Q: What does r2SCAN give for a Ga atom (bonded to 5 O; 3.18 Å from the defect) at an O vacancy holding two H (charge 0; as two H on metals; the missing O was bonded to 1 In and 2 Ga; nearest metals Ga at 1.9 Å, In at 2.4 Å, In at 3.1 Å, Ga at 3.3 Å and Ga at 3.4 Å) in In-Ga-O in the amorphous phase (In:Ga at. ratio 1:2) (remark: such values missed their lab check; a learned potential made the glass; includes a lasting rearrangement of the glass)?
A: The ⁷¹Ga quadrupole coupling constant (C_Q) is -18.9 MHz and the asymmetry η_Q of the quadrupole coupling tensor is 0.38.

Q: What does LAK ΔSCF on r2SCAN geometries give for a Zn atom (with a share of the trapped electrons; neighbours O at 1.92, 2.09 and 2.11 Å; nearest metal Ga at 2.44 Å; 1.77 Å from the defect) at an O vacancy (charge 0; the missing O was bonded to 1 Ga and 2 Zn; nearest metals Ga at 1.4 Å, Zn at 1.8 Å, Zn at 1.9 Å, Ga at 2.9 Å and Ga at 3.0 Å) in InGaZnO4 (amorphous, quench rate = 3 K/ps) (remark: not checked against measurements; a learned potential made the glass)?
A: The core-electron binding energy shift ΔCEBE of Zn 2p from the Zn mean in the defect-free film is 0.00 eV.

Task: estimate the PBEsol result for polar orthorhombic (Pca21) ZrO2 with La on 6.25% of the cation sites, Si on 3.12% of the cation sites and compensating vacancies on 1.56% of the O sites (stress-free, one quasi-random Zr29La2SiO63 cell, uniform polarization reversal with oxygen crossing the cation planes, through Pbcm) (remark: the same calculation in r2SCAN+rVV10 missed its lab check; real films switch at far lower fields).
Answer: E_c,int from the path's maximum slope, forward direction 17.3 MV/cm and ideal coercive field from the steepest point of the switching energy profile, backward 14.3 MV/cm

Task: estimate the r2SCAN+rVV10 result for the band of the Ge-Si stretch of SiH2 bonded to Ge and Si (mixed with the rock of SiH2 bonded to Ge and Si; rock of SiH3 bonded to Si; 2 modes per cell) at the reacting site after the step Si2H6(g) → Si2H5* + H* (at neighbouring atoms of two dimers in one row (bare Si and bare Ge)) on (2×1) reconstruction of clean Si(001) (cell covering 2.4 square nanometres) (remark: the product may have lower forms).
Answer: harmonic freq. (intensity-weighted avg.) 334 cm-1 and ω_harm (D in place of H) 288 cm-1

Q: What does r2SCAN-D4//ωB97X-D3(BJ) give for gaseous AuMe2(PMe3) (name: dimethyl(trimethylphosphine)gold) (remark: not checked against measurements)?
A: The vertical IP is 6.20 eV, the adiabatic ionization energy is 5.82 eV, the EA_vert is 0.35 eV, the adiabatic EA (anion relaxes to weakly associated fragments) is 1.73 eV and the anion vertical detachment energy (anion consists of loosely bound fragments) is 3.34 eV.

Q: What does HSE06 give for the F_O defect in a-In-Ga-Zn-O with a cation ratio of In:Ga:Zn = 2:2:1 (threefold O site in the pristine host with Ga at 1.79 Å and In at 2.10 and 2.12 Å, E_F = E_C, ½F2 and ½O2 as references) (remark: a learned potential made the glass; not checked against measurements; one site in one model)?
A: The formation energy in charge state +1 is -0.55 eV and the formation energy in charge state -1 is 0.68 eV.

Q: What does PBEsol give for hcp Ca in P63/mmc (at the r2SCAN equilibrium geometry)?
A: The product of bulk resistivity and electron mean free path for current along a, with constant mean free path is 24.0 ×10⁻¹⁶ Ω m², the resistivity–mean free path product for transport along c, constant-λ approximation is 15.1 ×10⁻¹⁶ Ω m² and the ρλ product (constant mean free path, from the direction-averaged conductivity) is 20.1 ×10⁻¹⁶ Ω m².

Q: What does r2SCAN+rVV10 give for an O atom (bonded to H and C, and to Ir of the surface; donating an H bond to O) of intact adsorbed acetylacetone (enol) on (2×2)-O_fcc/Ir(111) at θ_O = 0.25 (coverage = 0.98/nm2) (remark: a bond of the surface opens)?
A: The interatomic distance between bonded O and H atoms is 1.01 angstrom, the interatomic distance between bonded O and C atoms is 1.51 angstrom, the distance from adsorbate O to the bonded surface Ir atom is 2.13 angstrom, the hydrogen-bond distance from the donated H to the O acceptor is 1.62 angstrom and the height h above the top non-H atom of the adsorbate-free slab is 0.9 angstrom.

Q: What does PBEsol give for the ledge along [1-10] on the (110)-oriented surface of RuAl in Pm-3m (stepped (3 3 -1) surface, terraces 8.9 Å across, non-reconstructed one-layer step, edge termination of second-lowest PBEsol formation energy with chemical potentials halfway between their limits, most undercoordinated atom Ru (7 neighbors), depleted in Al by 0.5 atoms per repeat length relative to bulk and terraces) (remark: the same calculation in r2SCAN+rVV10 missed its lab check)?
A: The step-edge formation energy per repeat (Δμ at the centre of the window between the elemental limits) is 1612 meV, the step line energy at the midpoint of the chemical potential range bounded by the pure elements is 382.9 meV/Å, the formation energy per step period at the chemical potential of elemental ruthenium is 1305 meV and the formation energy per step period at the chemical potential of elemental aluminum is 1919 meV.

Q: What does PBEsol on HSE06 geometries give for a vacancy of O next to a vacancy of O in Si2N2O in Cmc21 (charge -1, spin 1/2, about Cs symmetry, nucleus: O with 2 Si at 1.63 Å, 3.62 Å from the atom with the most spin)?
A: The isotropic hyperfine interaction with the oxygen-17 nucleus is -2.88 MHz, the ¹⁷O anisotropic HFCC A_aniso (A∥ = A_iso + 2A_aniso) is -0.58 MHz, the ¹⁷O quadrupole coupling constant is -4.84 MHz and the ∫(ρ↑ − ρ↓) dV over the atom's Voronoi cell is 0.006 electrons.

Task: estimate the HSE06 on r2SCAN+rVV10 geometries result for a free-standing (-101) film of 8 cation layers cut from monoclinic (P21/c) Hf0.5Zr0.5O2 (Hf and Zr in alternate planes, in-plane lattice relaxed, with areas as cut, bare) (remark: not checked against measurements; the k-mesh can miss a band edge).
Answer: electron affinity from the bulk CBM, averaged over both surfaces 2.16 eV

Task: estimate the rev-vdW-DF2//r2SCAN+rVV10 result for the reaction N-H* + Ru(EtCp)(dmpd) → N-Ru(dmpd)* + EtCpH (Ru(EtCp)(dmpd) = (2,4-dimethylpentadienyl)(ethylcyclopentadienyl)ruthenium) at a full inhibitor layer of acetylacetone (enol) (bound by Hacac + NH2* → C5H7O2* + NH3; 3.4 per nm²) on amorphous Si3N4 surface with 4.3 NH2 nm⁻² and 4.3 NH nm⁻² (cell footprint 1.16 nm²) (remark: not checked against measurements; from a constrained structure, not a true saddle; its edge-sharing tetrahedra may be unusually reactive; one patch of a glass that a learned potential made; the slab has a lower form).
Answer: E_TS − E(separated reactants) 8.77 eV, barrier height measured from the adsorbed state 9.43 eV and E_TS(inhibited) − E_TS(uninhibited), each at its best site 7.60 eV

Task: estimate the B2GP-PLYP-D3(BJ)//ωB97X-D3(BJ) result for the gas-phase dissociation MoO2Cl2(NMe3) → MoO2Cl(NMe3) + Cl (remark: not checked against measurements).
Answer: D_0 3.53 eV

Q: What does r2SCAN-D4/SMD//B3LYP-D4 give for the aqueous cleavage of the Si-N bond of Si(NH2)2F-NHSiH3 (a cluster model of silicon nitride) by H2SO4 (3 further explicit waters, etchant at 1 mol/L, its parts already together, an alternative to the lowest path found, associative path) (remark: this method missed its lab check; ωB97M-V's Si-N barriers are far below those from measured etch rates)?
A: The free energy of activation ΔG_act (25 °C, max. rise from reactants or any prior minimum) is 39.4 kJ mol⁻¹.

Q: What does r2SCAN + Boltzmann transport with a constant mean free path give for Zr6CoAs2 in P-62m (at the r2SCAN equilibrium geometry) (remark: not checked against measurements)?
A: The orbital magnetoresistance with the field perpendicular to the current (three-axis average, field × mean free path = 100 T nm) is 1.3 %, the orbital magnetoresistance with the field perpendicular to the current (three-axis average, field × mean free path = 1000 T nm) is 41 %, the orbital magnetoresistance with field parallel to current (average of three axes, B times mean free path = 100 T nm) is 0.81 % and the orbital magnetoresistance with field parallel to current (average of three axes, B times mean free path = 1000 T nm) is 21 %.

Q: What does PBEsol give for TaPt2 in Cmcm (crystal structure from r²SCAN, lattice constants ordered c < b < a)?
A: The ballistic conductance per unit area across the (001) plane is 0.537 ×10¹⁵ S/m², the ballistic conductance per unit area across the (100) plane is 0.420 ×10¹⁵ S/m², the ballistic conductance per unit area across the (010) plane is 0.488 ×10¹⁵ S/m², the ballistic conductance per unit area across the (110) plane is 0.484 ×10¹⁵ S/m², the ballistic conductance per unit area across the (101) plane is 0.520 ×10¹⁵ S/m² and the ballistic conductance per unit area across the (011) plane is 0.481 ×10¹⁵ S/m².

Task: estimate the LAK ΔSCF on r2SCAN geometries result for a Zn atom (neighbours O at 1.90, 1.95 and 2.00 Å; H at 1.69 Å; nearest metal In at 3.06 Å; 1.69 Å from the defect) at interstitial H (charge -1; as H on metal; nearest metals Zn at 1.7 Å, In at 1.8 Å, Zn at 2.5 Å, In at 2.8 Å and Zn at 3.3 Å) in In-Zn-O in the amorphous phase (In:Zn at. ratio 1:1) (remark: not checked against measurements; a learned potential made the glass; usually not the lowest form at this charge; without the cell's charged background, about 0.2 eV higher per unit of positive charge).
Answer: core-electron binding energy shift ΔCEBE of Zn 2p from the Zn mean in the defect-free film -0.20 eV

Q: What does ωB97M-V//ωB97X-D3(BJ) give for the gas-phase dissociation GeCl3(NHtBu)⁻ → GeCl2(NHtBu) + Cl⁻ (remark: not checked against measurements)?
A: The dissociation energy (T = 0 K) is 1.65 eV.

Task: estimate the transition-state theory on rev-vdW-DF2//r2SCAN+rVV10 (no better than guessing on published processes) result for the initial uptake of bis(ethylcyclopentadienyl)ruthenium after the inhibitor pyrrole (100 Pa; a full layer wherever it stays) on bare Cu(111) vs. methylated amorphous SiO2 standing in for SiOCH, σ(Si-CH3) = 2.8 nm⁻², σ(OH) = 1.4 nm⁻² (precursor pressure of 10 Pa) (remark: this method missed its lab check on sticking probabilities; first steps on ideal surfaces, not a film's selectivity; one patch of a glass that a learned potential made; the limits are for a further step that takes 1 s or no time; the slab may have a lower form; this approach missed its lab check on selectivity; uptake on Cu(111) is rough; uptake on SiOCH may be too high).
Answer: lower bound on log10 of the ratio of uptake rates, Cu(111) to SiOCH, at 150 °C 12.1, lower bound on log10 of the ratio of uptake rates, Cu(111) to SiOCH, at 250 °C 11.2, lower bound on log10 of the ratio of uptake rates, Cu(111) to SiOCH, at 350 °C 8.9, upper limit of log10 of the uptake rate on Cu(111) over that on SiOCH at 150 °C 17.2, upper limit of log10 of the uptake rate on Cu(111) over that on SiOCH at 250 °C 13.0 and upper limit of log10 of the uptake rate on Cu(111) over that on SiOCH at 350 °C 10.4

Task: estimate the r2SCAN+rVV10 result for AlHMe2 adsorbed on amorphous HfO2 with 6.7 OH per nm² (coverage 0.84 × 10¹⁴ cm⁻², molecular state) (remark: one small patch, and a learned potential made the glass).
Answer: shortest adsorbate–surface H–Hf distance 2.08 angstrom, shortest adsorbate–surface Al–O distance 1.83 angstrom, largest-magnitude change in Al-H bond length on adsorption (signed) 0.073 angstrom and largest-magnitude change in Al-C bond length on adsorption (signed) 0.026 angstrom

Task: estimate the ωB97M-V/SMD//B3LYP-D4 result for the first TS of Ge-Si cleavage (SiGe cluster model GeH2(SiH3)-SiH3, etching species F⁻, aqueous) (3 further explicit waters, etchant at 1 mol/L, direct path with no adduct; at this point: Ge-F forms, Ge-O forms and Ge-Si breaks).
Answer: Ge(central)–Si(leaving) Wiberg index 0.03, q_IAO(central Ge) 0.70 e and IAO charge q(Si) of the leaving atom -0.27 e

Q: What does rev-vdW-DF2 give for the reaction MoH2Cp2* + O* → MoH2(cyclo[CCHCHCHCH])(Cp)* + OH* on Mo(321) (remark: this method missed its lab check; a much lower path may exist)?
A: The E_act vs. separately adsorbed reactants is 2.18 eV.

Task: estimate the transition-state theory on optB88-vdW//r2SCAN+rVV10 result for tricarbonyl(trimethylenemethane)ruthenium adsorbed on a full inhibitor layer of HCOOH (bound by HCOOH + OH* → CHO2* + H2O; 4.1 per nm²), less one molecule per cell, on a-SiO2 (4.1 OH/nm²) (10 Pa gas pressure, 1.45 nm² cell) (remark: not checked against measurements; one patch of a glass that a learned potential made; the slab has a lower form; with estimated vibrations).
Answer: common logarithm of the fraction of sites occupied by the intact molecule at equilibrium at 250 °C, disregarding reactions -7.4

Q: What does ωB97M-V//PBE0-D3(BJ) give for the gas-phase reaction [ZnCl(OMe)]2 → 2 ZnCl(OMe) (remark: not checked against measurements)?
A: The 298 K dissociation enthalpy is 188.0 kJ mol⁻¹, the Δ_rG (298 K, 1 bar) is 137 kJ mol⁻¹, the Δ_rG (500 K, 1 bar) is 100 kJ mol⁻¹ and the Δ_rG (700 K, 1 bar) is 62 kJ mol⁻¹.